| crystal | symmetry | system | functional | remark | result | experiment |
|---|---|---|---|---|---|---|
| molybdenum(III) bromide | Pmmn, no. 59 | - | PBE0 | in its own antiferromagnetic order | magnetization M 0.00 μB per atom | - |
| MgNi3C | Pm-3m | - | revPBE+D3 | - | lattice parameter along the a axis 3.762 Å | a = 3.811 Å (cubic antiperovskite) |
| weissbergite (TlSbS2) | P-1 | on the r2SCAN+rVV10 structure | r²SCAN | of the electrons alone, at long wavelengths | refractive index n 3.03; birefringence 0.581 | - |
| K₄Nb₂S₁₁ | Pca2₁, no. 29 | - | vdW-DF2 | - | formation energy -1.07 eV per atom | - |